DFT results

Ca-doped Sr₄Ti₃O₁₀ (Ruddlesden-Popper phase, 2 Sr replaced per 2 formula units), lowest arrangement found, stress-free, space group Pc, the ideal Ruddlesden-Popper cell's axes a ≤ b by PBEsol on r2SCAN+rVV10 geometries (remark: not checked against measurements; the Ruddlesden-Popper cell can't hold tilts that may lower it) → mean Born effective charge of Ti along a 6.95 e, mean Born effective charge of Ti along b 6.95 e, mean Born effective charge of Ti along c 6.16 e, mean Born effective charge of O along a -3.06 e, mean Born effective charge of O along b -3.06 e, mean Born effective charge of O along c -2.91 e
perovskite BaTiO3 with 2 Sr for Ba and 2 Zr for Ti in 8 formula units, one quasi-random cell, stress-free, space group Cm, pseudocubic axes a ≤ b ≤ c by PBEsol on r2SCAN+rVV10 geometries (remark: not checked against measurements) → mean Born effective charge of Ti along a 6.12 e, mean Born effective charge of Ti along b 6.12 e, mean Born effective charge of Ti along c 5.37 e, mean Born effective charge of Zr along a 6.66 e, mean Born effective charge of Zr along b 6.66 e, mean Born effective charge of Zr along c 6.26 e
a (111) superlattice of perovskite BaTiO3 and CaTiO3, 3 and 1 cation planes in turn, stress-free, space group P1, pseudocubic axes a ≤ b ≤ c by PBEsol on r2SCAN+rVV10 geometries (remark: not checked against measurements) → mean Born effective charge of Ti along a 6.83 e, mean Born effective charge of Ti along b 6.77 e, mean Born effective charge of Ti along c 5.50 e, mean Born effective charge of O along a -3.17 e, mean Born effective charge of O along b -3.15 e, mean Born effective charge of O along c -2.76 e